At the G₀W₀@HSE06 with spin-orbit coupling level, Tl₂PoTe₃ (R3̄m) (start: HSE06) shows a lasting inversion energy by G0W0 of 0.00 eV.